DFT results

r²SCAN gives Y$_{2}$Hf$_{4}$C$_{3}$N$_{3}$ (P2/m) (superlattice with a 1 + 1 repeat) an average bond length from N to its 6 closest atoms of 2.352 Å and an average bond length from C to its 6 closest atoms of 2.351 Å.